When one He atom captured by the Ti monovacancy in Al1 Ti1 in P4/mmm, no. 123 is calculated with PBEsol on rescaled r2SCAN geometries (remark: not checked against measurements; run without spin, though r2SCAN would give the crystal moments), the log10 of the vacancy-to-host-atom ratio at which half of the helium is trapped at 100 °C is -31.2, the log10 of the vacancy-to-host-atom ratio at which half of the helium is trapped at 400 °C is -17.4 and the log10 of the vacancy-to-host-atom ratio at which half of the helium is trapped at 800 °C is -10.9.

When an O atom (bonded to 1 In and 3 Zn; 2.76 Å from the defect) at an O vacancy holding two H (charge 0; as two H on metals; the missing O was bonded to 2 In and 2 Zn; nearest metals Zn at 1.9 Å, In at 2.4 Å, Zn at 2.6 Å, In at 2.8 Å and Zn at 3.0 Å) in amorphous InZnO_x (In/Zn = 1/2) is calculated with r²SCAN (remark: such values missed their lab check; a learned potential made the glass), the ¹⁷O QCC (C_Q) is -2.06 MHz and the quadrupolar asymmetry parameter η<sub>Q</sub> is 0.80.

We ran TASK on r2SCAN geometries on Hf_Zn-doped Zn<sub>2</sub>SnO<sub>4</sub> (P<sub>4122</sub>) at 3.12% Zn-site occupancy, 7.7×10²⁰ cm⁻³ (ordered neutral dopants, site CN = 6 (O neighbors), undoped-host lattice (r2SCAN), w/o SOC) (remark: the same calculation in HSE06 missed its lab check) and found that its computed band gap change of the undoped host at the same electron concentration in a jellium background is -0.054 eV, its absorption-edge blueshift for the pristine host with as many added electrons and a uniform compensating background is 1.244 eV, its m*<sub>opt</sub> (undoped host + jellium, same electron concentration) is 0.482 m_e and its unscreened plasma frequency of the undoped host with the same number of electrons in a jellium background is 2.10 eV.

We ran r2SCAN+rVV10 on the reaction Si2H6(g) → SiH3* + SiH3* (dissociative adsorption; SiH3 goes to the P atom and SiH3 to the In atom) at the two atoms of one dimer (bare In and bare P) on clean InP(001)-(2×4) in the mixed-dimer model (surface supercell of 2.77 nm²) (remark: the path's product lies well above the lowest) and found that its zero-point energy correction to the reaction energy from the separated reactants to the product is -0.02 eV.

When the band of the bend of CH bonded to two C and Ir (the highest in wavenumber of 5 such; 3 modes per cell) at the reacting site after the step O-H* + Ir(MeCp)(chd) → O-Ir(chd)* + MeCpH (chd = 1,3-cyclohexadiene) on OH-terminated α-cristobalite SiO<sub>2</sub>(101) with 4.9 single Si-OH groups per nm² (simulation cell of 1.6 nm²) is calculated with r2SCAN+rVV10 (remark: such values missed their lab check in r2SCAN+rVV10; the product may have lower forms), the mean harmonic wavenumber weighted by IR intensity is 1112 cm^-1 and the harmonic freq. (deuterated, H → D) is 829 cm^-1.

We ran optB86b-vdW on r2SCAN geometries on gallium diffusion via vacancies in Rh1 Si1 in Pnma, no. 62 (Si-site species + V_Si pair, cell setting with b < a < c) (remark: not checked against measurements) and found that its solute–vacancy binding energy (positive = attractive) is 0.09 eV.

When a Ga atom (bonded to 4 O; 2.47 Å from the defect) at an O vacancy (charge +2; the missing O was bonded to 1 In and 2 Ga; nearest metals In at 1.8 Å, Ga at 2.2 Å, Ga at 2.5 Å, In at 3.2 Å and Ga at 3.5 Å) in In-Ga-Zn oxide (amorphous, 1:4:1 metal atomic ratio) is calculated with LAK on r2SCAN geometries (remark: such values missed their lab check; a learned potential made the glass; includes a lasting rearrangement of the glass), the gallium-71 quadrupolar coupling C_Q is -14.8 MHz.

We ran r2SCAN-D4//ωB97X-D3(BJ) on the gas-phase dissociative ionization e⁻ + Ti(OMe)4(SMe2) → Ti(OMe)4⁺ + Me2S + 2 e⁻ (remark: not checked against measurements) and found that its thermochemical threshold E<sub>th</sub>(0 K) is 8.89 eV.

When a free-standing rutile (P42/mnm) GeO<sub>2</sub>(101) slab with 6 cation layers (2×1 slab model with a 46 Å² cross section, 6 H<sub>2</sub>O added to each of its two faces) is calculated with PBEsol on r2SCAN+rVV10 geometries (remark: the same calculation in r2SCAN+rVV10 missed its lab check), the surface energy per unit area (mean of both faces, relative to the crystal and free H2O at 0 K) is -1.0 J/m^2 and the energy of adsorption on the initially bare film, per H<sub>2</sub>O (negative when energetically favoured) is -1.264 eV.

We ran binary-encounter-Bethe (BEB) theory on G0W0 levels//ωB97X-D3(BJ) on gaseous GeBr2I (name: dibromoiodogermyl radical) (remark: this method missed its lab check) and found that its maximum total electron ionization cross section σ<sub>max</sub> is 17.7 Å².

When an orthorhombic (Pca2_1) Hf<sub>0.5</sub>Zr<sub>0.5</sub>O<sub>2</sub>(111) ferroelectric capacitor with Ru(0001) electrodes at zero bias (6 cation planes thick, ordered alloy, hcp Ru strained to fit the film, abrupt single-domain model, polarization counted from cubic fluorite, with Al in place of the metal of the electrode's first plane at its top interface, polarized toward the top interface, planes counted from the interface that the polarization points away from) is calculated with r2SCAN+rVV10 (remark: not checked against measurements), the Fermi-level density of states of cation layer 1 is 0.076 per eV per cation, the Fermi-level density of states of cation layer 2 is 0.0045 per eV per cation, the Fermi-level density of states of cation layer 3 is 0.00024 per eV per cation, the Fermi-level density of states of cation layer 4 is 0.00020 per eV per cation, the Fermi-level density of states of cation layer 5 is 0.0041 per eV per cation and the Fermi-level density of states of cation layer 6 is 0.098 per eV per cation.

When inward diffusion of P at the Pd(111) surface (1.7 P atoms/nm², from its most stable site on the surface to that up to 2.15 Å deep) is calculated with BEEF-vdW + harmonic transition-state theory on rescaled rev-vdW-DF2 geometries and vibrations (remark: not checked against measurements), the log₁₀[k(200 °C)/s⁻¹] is 3.4, the log₁₀[k(300 °C)/s⁻¹] is 5.0 and the log₁₀[k(400 °C)/s⁻¹] is 6.2.

When the reaction CH3CHCHC* → CH2CHCHC* + H* on Al/Cu-terminated η2-CuAl(001) (axes b < c < a) is calculated with RPBE//rev-vdW-DF2 (remark: not checked against measurements), the energy of reaction with all species adsorbed separately is 0.04 eV.

When the product complex of the gas-phase protolysis Ir(MeCp)(cod) + N2H4 → Ir(NH2NH)(cod) + MeCpH (singlet; MeCpH: 1-methylcyclopentadiene, cod: 1,5-cyclooctadiene) is calculated with ωB97X-D3(BJ), the Ir-C bond length (bond that breaks during the reaction) is 2.14 Å, the Mayer bond order of the Ir–C bond broken in the reaction is 1.41, the H-N bond length (bond that breaks during the reaction) is 4.23 Å, the Mayer bond order of the H–N bond broken in the reaction is 0.00, the distance between the Ir and N atoms that become bonded in the reaction is 2.05 Å and the Mayer bond order of the Ir–N bond formed in the reaction is 1.28.

We ran binary-encounter-Bethe (BEB) theory on G0W0 levels//ωB97X-D3(BJ) on gaseous GaO(OH) (name: hydroxooxogallium) (remark: not checked against measurements) and found that its electron energy E<sub>max</sub> at peak ionization cross section is 92 eV.

We ran r2SCAN+rVV10 + transition-state theory with a kT/h prefactor on a Si DB backed by three O atoms near the Si<sub>0.75</sub>Ge<sub>0.25</sub>(110)/SiO<sub>2</sub> interface, Si<sub>0.75</sub>Ge<sub>0.25</sub> strained to Si (4.3 Å into the amorphous SiO2 from interface 2, total charge 0, reaction: Si-H + HCl → Si-Cl + H2) (remark: one path at one site in one model; the reactants have a lower arrangement; not checked against measurements) and found that its log10 of the ZPE-corrected forward rate constant in s⁻¹ at 125 °C is 1.4 and its log10 of the ZPE-corrected forward rate constant in s⁻¹ at 400 °C is 6.3.